Relaxed structures from a DFT study of an O vacancy near the interface of Al2SiO5 on GaN(0001)

They can include metastable forms and reference structures, such as a clean host or a free molecule. Learned potentials proposed many of the starting structures, and made any amorphous part.

A periodic cell (Al60Ga150H8N150O151Si30, charge +2), relaxed in HSE06:
549
Lattice="11.037 11.47 0 -11.92 11.47 0 0.5053 -0.5656 23.5528" pbc="T T T"
N -2.48 2.421 0.007
N -4.224 8.547 0.024
N -10.453 10.089 0.046
N 0.988 10.102 0.045
N -8.316 12.365 0.033
N 3.161 12.36 0.04
N 0.511 1.617 0.085
N 2.714 3.939 0.099
N -3.387 5.488 0.06
N -1.197 7.783 0.053
N 7.253 8.559 0.077
N -2.094 10.828 0.074
N 9.405 10.825 0.111
N 0.039 13.102 0.055
N 2.28 15.391 0.059
N -3.833 16.988 0.087
N -1.606 19.28 0.058
Ga -5.594 9.797 0.544
Ga -3.47 12.132 0.488
Ga -6.512 12.929 0.452
Ga 4.959 12.922 0.507
Ga 4.09 15.938 0.548
Ga 3.215 18.948 0.528
Ga 1.431 5.269 0.639
Ga -1.592 5.956 0.626
Ga -4.759 6.779 0.615
Ga 3.63 7.506 0.555
Ga 5.853 9.785 0.589
Ga -8.647 10.535 0.616
Ga 2.812 10.527 0.603
Ga 8.031 12.118 0.573
Ga 7.159 15.15 0.572
Ga -4.337 15.178 0.575
Ga -7.394 15.957 0.583
Ga 0.996 16.73 0.588
Ga -2.027 17.441 0.602
Ga -5.22 18.257 0.644
Ga 0.179 19.752 0.65
Ga -0.742 2.949 0.698
Ga 0.578 8.296 0.653
Ga -2.53 9.033 0.711
Ga -11.784 11.335 0.734
Ga -0.332 11.351 0.718
Ga -9.648 13.638 0.709
Ga 1.817 13.631 0.683
Ga -1.204 14.445 0.663
Ga -2.96 20.505 0.736
N -3.869 3.716 2.532
N 3.617 7.544 2.548
N -5.615 9.859 2.514
N 5.851 9.858 2.549
N -3.447 12.131 2.474
N 8.039 12.123 2.533
N -6.507 12.895 2.456
N 4.967 12.897 2.486
N -4.313 15.192 2.532
N 4.086 15.945 2.528
N 3.195 19.005 2.518
N -0.766 2.954 2.633
N 1.434 5.278 2.59
N -1.644 6.013 2.579
N -4.742 6.783 2.572
N 0.563 8.314 2.59
N -2.522 9.076 2.631
N -8.704 10.598 2.567
N 2.759 10.6 2.566
N -0.342 11.362 2.636
N -9.61 13.645 2.631
N 1.859 13.644 2.61
N -1.217 14.432 2.601
N -7.398 15.949 2.557
N 0.998 16.743 2.556
N -2.082 17.488 2.564
N -5.192 18.259 2.599
N 0.138 19.78 2.587
N -11.808 11.354 2.652
N -2.96 20.545 2.653
Ga 2.762 3.984 3.202
Ga -0.323 4.749 3.234
Ga -3.421 5.503 3.191
Ga -6.517 6.262 3.162
Ga 4.949 6.271 3.18
Ga 1.885 7.048 3.241
Ga -1.198 7.796 3.237
Ga -4.31 8.573 3.196
Ga 7.165 8.575 3.216
Ga -7.379 9.318 3.168
Ga 4.08 9.323 3.19
Ga -10.46 10.092 3.244
Ga 1.005 10.097 3.242
Ga -2.123 10.876 3.221
Ga 9.368 10.869 3.249
Ga -5.199 11.639 3.163
Ga 6.276 11.633 3.194
Ga -8.254 12.382 3.198
Ga 3.209 12.378 3.197
Ga -3.001 13.914 3.169
Ga 8.483 13.914 3.194
Ga -6.08 14.678 3.163
Ga 5.401 14.679 3.168
Ga 2.321 15.45 3.177
Ga -0.763 16.222 3.208
Ga -3.863 16.98 3.186
Ga 1.458 18.507 3.218
Ga -1.631 19.264 3.231
Ga 0.551 1.675 3.274
Ga 0.098 13.151 3.252
N -6.521 6.286 5.127
N 4.945 6.291 5.141
N -7.395 9.348 5.139
N -5.193 11.652 5.13
N -2.991 13.928 5.13
N -6.084 14.697 5.127
N 5.4 14.697 5.128
N 2.311 15.458 5.146
N -3.868 16.994 5.145
N 0.548 1.69 5.218
N -2.548 2.459 5.15
N 2.746 3.989 5.162
N -0.33 4.761 5.179
N -3.421 5.522 5.151
N 1.868 7.064 5.188
N -1.207 7.83 5.187
N -4.312 8.594 5.154
N 7.159 8.597 5.17
N 4.072 9.351 5.157
N -10.481 10.12 5.194
N 0.99 10.121 5.195
N -2.109 10.89 5.172
N 9.372 10.888 5.193
N 6.281 11.65 5.152
N -8.278 12.4 5.162
N 3.195 12.4 5.158
N 0.103 13.162 5.199
N -0.771 16.227 5.159
N 1.439 18.531 5.171
N -1.645 19.299 5.18
Ga 0.1 -0.091 5.845
Ga 2.321 2.212 5.82
Ga -0.785 2.977 5.798
Ga -3.873 3.735 5.772
Ga 4.512 4.51 5.774
Ga 1.439 5.274 5.803
Ga -1.653 6.042 5.791
Ga -4.758 6.802 5.759
Ga 6.708 6.802 5.764
Ga -7.825 7.567 5.782
Ga 3.64 7.57 5.806
Ga 0.559 8.343 5.838
Ga -2.546 9.104 5.798
Ga 8.927 9.099 5.802
Ga -5.637 9.87 5.782
Ga 5.828 9.869 5.803
Ga -8.712 10.62 5.814
Ga 2.757 10.623 5.827
Ga -0.344 11.381 5.835
Ga -3.432 12.159 5.795
Ga 8.043 12.158 5.812
Ga -6.519 12.925 5.782
Ga 4.953 12.923 5.785
Ga 1.875 13.677 5.804
Ga -1.23 14.442 5.781
Ga -4.318 15.204 5.759
Ga 4.078 15.977 5.763
Ga 0.996 16.741 5.777
Ga -2.1 17.508 5.768
Ga 0.12 19.812 5.816
N -0.785 2.995 7.75
N -3.875 3.749 7.729
N 4.495 4.527 7.729
N -1.645 6.067 7.742
N -4.764 6.821 7.715
N 6.695 6.819 7.716
N -7.828 7.582 7.744
N -5.644 9.892 7.744
N -6.535 12.946 7.736
N 4.937 12.947 7.733
N -1.228 14.453 7.74
N -4.32 15.216 7.718
N 4.068 15.995 7.727
N 0.988 16.765 7.733
N -2.098 17.53 7.714
N 0.081 -0.079 7.814
N 2.307 2.223 7.795
N 1.436 5.295 7.751
N 3.631 7.584 7.757
N 0.566 8.379 7.798
N -2.546 9.126 7.761
N 8.922 9.114 7.76
N 5.816 9.895 7.762
N -8.727 10.633 7.79
N 2.743 10.643 7.798
N -0.356 11.398 7.811
N -3.421 12.174 7.754
N 8.047 12.176 7.768
N 1.862 13.69 7.78
N 0.124 19.849 7.778
Ga -3.425 5.549 8.307
Ga -0.785 16.243 8.325
Ga -3.882 17.023 8.291
Ga -1.654 19.317 8.349
Ga 0.521 1.72 8.4
Ga -2.541 2.492 8.39
Ga 2.744 4.03 8.408
Ga -0.321 4.778 8.36
Ga -6.515 6.298 8.365
Ga 4.936 6.3 8.391
Ga 1.878 7.073 8.412
Ga -1.206 7.862 8.38
Ga -4.317 8.605 8.358
Ga 7.141 8.601 8.36
Ga 4.057 9.35 8.435
Ga -7.394 9.356 8.405
Ga -2.127 10.898 8.446
Ga 9.336 10.887 8.445
Ga -5.197 11.69 8.355
Ga 6.266 11.692 8.374
Ga -8.278 12.415 8.412
Ga 3.202 12.418 8.424
Ga 0.086 13.187 8.401
Ga -2.992 13.96 8.379
Ga -6.102 14.74 8.354
Ga 5.389 14.722 8.358
Ga 2.305 15.49 8.36
Ga 1.441 18.551 8.354
Ga -10.49 10.163 8.463
Ga 0.987 10.162 8.478
N -3.41 5.578 10.238
N -3.87 17.053 10.216
N -0.315 4.791 10.306
N 4.924 6.292 10.347
N -1.183 7.885 10.333
N -4.331 8.608 10.301
N 7.117 8.607 10.302
N -5.202 11.736 10.289
N 6.247 11.748 10.307
N -6.116 14.776 10.302
N 5.379 14.75 10.311
N 2.283 15.519 10.332
N -0.786 16.25 10.273
N 1.447 18.567 10.312
N -1.617 19.321 10.295
N 0.495 1.732 10.364
N -2.533 2.529 10.359
N 2.717 4.047 10.385
N -6.516 6.286 10.352
N 1.866 7.08 10.355
N -7.386 9.33 10.383
N 4.043 9.337 10.395
N 9.282 10.892 10.44
N -8.281 12.415 10.394
N 3.196 12.438 10.401
N 0.072 13.207 10.391
N -2.986 13.99 10.355
N -10.504 10.213 10.492
N 0.971 10.22 10.499
N -2.16 10.913 10.454
Ga -1.637 6.088 10.812
Ga -4.338 15.307 10.849
Ga -2.117 17.546 10.814
Ga 2.278 2.24 10.891
Ga -3.882 3.823 10.868
Ga -4.733 6.822 10.889
Ga 6.698 6.813 10.879
Ga -5.612 9.929 10.915
Ga 5.824 9.922 10.901
Ga -6.514 12.986 10.929
Ga 1.862 13.725 10.909
Ga 4.057 15.982 10.946
Ga 0.946 16.796 10.889
Ga 0.124 19.845 10.908
Ga -0.014 -0.011 11.05
Ga -0.78 3.055 10.994
Ga 4.484 4.547 11.032
Ga 1.396 5.332 11.031
Ga -7.83 7.542 10.964
Ga 0.582 8.375 10.975
Ga 8.883 9.045 11.005
Ga -2.58 9.073 11.032
Ga -3.479 12.223 11.018
Ga 7.97 12.243 11.007
Ga 4.944 12.979 11.029
Ga -1.233 14.51 10.964
Ga 3.625 7.55 11.097
Ga -8.662 10.624 11.103
Ga 2.802 10.645 11.114
Ga -0.42 11.458 11.076
H -2.983 20.041 12.466
O -1.675 5.828 12.646
H -2.572 8.803 12.558
O -5.227 10.392 12.609
O 5.847 10.402 12.617
O -3.94 3.933 12.722
O -4.566 6.553 12.707
O -4.37 15.353 12.703
O 0.568 17.054 12.743
O -2.194 17.201 12.651
O -5.109 17.916 12.665
O 2.223 2.144 12.752
O 1.032 8.352 12.787
O -6.438 13.338 12.789
O 1.832 13.773 12.787
O 0.528 19.777 12.774
O -0.442 0.475 12.881
O -0.379 3.247 12.89
O 4.161 4.197 12.912
O 1.076 5.545 12.949
O 3.567 7.085 12.87
O -8.121 10.357 12.86
O 3.196 10.65 12.907
O -3.498 12.646 12.922
O 7.823 12.665 12.884
O 4.951 13.494 12.877
O -0.832 14.675 12.901
O 3.715 15.85 12.873
O 3.022 18.43 12.853
O -0.753 11.951 13.013
Al -3.235 5.494 13.432
Al -4.806 13.797 13.427
Al 0.591 1.857 13.507
Al 0.251 13.391 13.525
Al 6.617 13.866 13.533
Al -0.888 16.353 13.455
Al -3.758 16.946 13.496
Al -0.496 4.896 13.603
Al -8.044 13.787 13.577
Al 3.427 14.107 13.728
Al 1.342 18.348 13.667
Al 2.165 6.704 13.785
Si 3.602 17.172 13.829
O 8.063 10.166 13.911
Al 9.016 11.716 13.867
Al -2.311 11.84 14.008
Si 6.391 10.149 14.072
Si -4.92 10.232 14.141
Si 0.609 8.948 14.222
Si 0.009 20.516 14.168
Al 6.342 7.092 14.265
Al -4.99 7.18 14.342
O -3.223 10.302 14.269
Si -8.579 10.843 14.311
O -1.532 20.674 14.298
Si 4.285 4.807 14.441
O -10.174 10.395 14.351
Si 2.86 10.968 14.416
O -0.939 8.88 14.478
O -2.34 4.493 14.626
O 5.954 8.7 14.613
O 1.31 10.376 14.571
O -8.377 12.392 14.556
O -3.788 18.541 14.583
O -6.171 5.999 14.713
O -3.253 7.052 14.688
Al 8.774 8.718 14.746
O -5.344 8.788 14.667
O 3.01 12.568 14.695
O 5.578 5.631 14.831
Al -2.589 8.707 14.848
O -3.038 15.96 14.807
O 2.281 17.257 14.811
O 2.975 5.572 15.102
O 1.289 7.686 15.101
O 6.036 11.266 15.142
O -4.752 13.909 15.104
O -7.826 14.767 15.13
O 0.484 19.205 15.071
O 0.77 1.762 15.182
O -5.476 11.304 15.166
O 0.561 13.3 15.249
O 6.483 14.193 15.191
O -0.659 16.753 15.212
O 3.095 14.939 15.348
O 9.239 12.253 15.449
O -0.29 5.432 15.459
O -1.843 12.332 15.66
O -7.948 10.268 15.757
O 3.581 10.377 15.8
Si -2.061 16.258 15.988
Si -1.754 4.79 16.077
Al 2.255 13.532 16.109
O 8.596 9.239 16.347
Al -0.007 11.997 16.349
Al 0.372 6.816 16.396
Al 1.016 0.717 16.477
Al 2.312 16.401 16.454
Al -0.369 18.29 16.469
O -2.982 8.915 16.566
Al -6.398 11.187 16.626
Si -5.281 13.917 16.578
O -0.181 10.326 16.68
Al 5.214 11.185 16.669
Al -8.382 13.915 16.74
Si 6.034 13.994 16.71
O -1.371 3.349 16.765
O -10.739 10.468 16.809
O -6.668 13.033 16.83
O -1.666 14.891 16.832
O 1.859 3.538 16.895
O 4.83 12.927 16.884
O -2.189 17.598 16.907
Al 2.879 5.086 16.983
Al 9.011 12.864 16.999
O -2.294 5.912 17.054
O 1.769 12.061 17.079
O -4.963 6.877 17.216
O -9.267 12.399 17.172
Al -2.423 13.13 17.184
O 1.497 14.891 17.2
O -5.303 15.365 17.229
O 1.072 17.614 17.203
Al -8.896 10.565 17.291
Al 2.705 10.597 17.373
Al 0.282 3.173 17.513
O 1.585 6.203 17.457
Al -3.285 7.286 17.466
O -0.44 7.889 17.489
O -4.192 13.039 17.493
O 7.307 13.177 17.518
O 5.915 15.401 17.46
O 3.433 17.482 17.528
O -0.826 19.593 17.534
O 3.943 6.667 17.69
O 6.75 6.772 17.747
O -5.058 10.175 17.736
O 6.525 10.155 17.733
O -0.131 1.357 17.759
O 4.03 3.902 17.766
Si 8.143 9.711 17.77
Al -0.102 14.641 17.826
O 1.842 9.094 17.943
Si 0.128 9.332 17.88
Si -3.465 9.777 17.914
O -0.676 12.851 17.948
Si -0.054 20.868 18.024
O -7.369 10.756 18.144
O 1.575 20.425 18.123
Si -6.205 6.613 18.177
O 4.194 10.763 18.234
O 8.909 11.178 18.175
Al -3.445 18.229 18.213
O -2.606 11.139 18.26
Al 2.109 18.644 18.329
Si 5.366 6.912 18.535
Al 2.463 7.404 18.462
Al -6.341 15.567 18.608
O -6.872 8.021 18.75
O 8.451 8.468 18.77
O -3.372 8.457 18.851
O -0.18 3.953 19.011
Al -6.291 9.69 18.989
O -2.721 14.057 19.138
Al 6.325 15.728 19.146
O -0.297 10.079 19.225
Al 5.464 10.057 19.231
Al 10.255 11.733 19.239
O -0.535 15.571 19.213
O -3.01 16.802 19.24
O -0.638 21.795 19.175
O -2.033 2 19.338
O -2.95 4.449 19.309
O 4.987 8.311 19.28
Al -1.195 11.538 19.269
O -5.753 5.682 19.443
Al 7.224 12.973 19.367
Al -4.341 13.246 19.409
Si -1.64 3.63 19.602
O 5.391 5.6 19.554
O -5.703 14.306 19.643
Si -2.127 15.543 19.619
O 5.928 14.088 19.714
O 1.661 18.303 19.925
O 6.69 11.413 19.987
O 2.076 6.988 20.05
O -4.646 11.651 20.082
O -6.064 9.83 20.797
O -1.258 12.362 20.898
O -0.703 0.742 21.036
O 5.343 10.001 21.125
O -1.236 3.519 21.223
O -1.788 15.207 21.235
O 1.487 2.513 21.334
O 2.346 4.699 21.299
O -2.091 7.178 21.273
O -3.4 9.751 21.332
O 1.232 11.028 21.289
O -10.028 11.056 21.331
O -4.127 13.661 21.287
O 1.008 13.979 21.28
O 6.19 15.86 21.316
O 1.912 16.131 21.289
O -2.5 18.739 21.311
O -5.156 7.488 21.357
O 6.353 7.496 21.376
O -8.527 8.927 21.356
O 2.925 9.042 21.371
O 8.065 9.791 21.406
Si -4.696 10.682 21.364
O 7.373 13.333 21.375
O 4.209 13.962 21.412
O -7.256 14.123 21.426
Si 1.968 17.772 21.413
O 3.62 18.089 21.422
O -0.171 20.091 21.437
Al -5.807 5.855 21.473
O 0.284 5.931 21.453
Al 5.656 5.887 21.529
Si 2.414 6.33 21.486
O 4.043 6.675 21.508
O 0.237 8.557 21.469
Si 6.773 10.718 21.528
Si 5.85 14.254 21.49
Si -5.628 14.454 21.508
Al 0.055 15.655 21.517
O -5.209 16.001 21.51
O -0.085 17.48 21.462
Al 0.501 4.144 21.614
Al -6.858 8.378 21.631
Al 4.598 8.43 21.573
Al -1.934 1.919 21.714
Al -3.534 8.05 21.66
Al 7.95 8.079 21.738
Al -2.432 13.578 21.66
Al 0.933 0.918 21.779
Al 3.095 3.194 21.803
Si -0.608 7.223 21.845
Si -9.911 9.539 21.826
Si 1.497 9.54 21.823
Al 0.391 12.425 21.753
Al 2.654 14.608 21.759
Si -1.009 18.76 21.855
H -2.895 4.94 22.593
H -1.587 10.179 22.61
H 9.9 10.208 22.645
H -7.9 11.797 22.57
H 3.628 11.798 22.574
H -3.396 16.433 22.622
N -4.758 11.056 23.168
N 6.756 11.076 23.293
N 1.909 17.952 23.337
N 2.309 6.49 23.367
N -5.569 14.138 23.405
N 5.92 14.114 23.384
N 0.224 4.114 23.534
N -5.971 5.667 23.482
N 5.472 5.696 23.549
N -6.831 8.711 23.511
N 4.627 8.708 23.524
N -2.44 13.356 23.498
N -0.219 15.6 23.479
